DFT results

| Compound | Space group | Method | Remark | Pugh ratio (K/G) | Longitudinal sound velocity [km/s] | Transverse sound velocity [km/s] | vm [km/s] | Debye temperature TD [K] | Minimum lattice thermal conductivity [W/(m·K)] |
|---|---|---|---|---|---|---|---|---|---|
| tetragonal La₅AgAu₄ | P4/mmm | DFT-r2SCAN | metallic, and in good metals electrons carry most of the heat | 3.50 | 3.09 | 1.41 | 1.59 | 157 | 0.36 |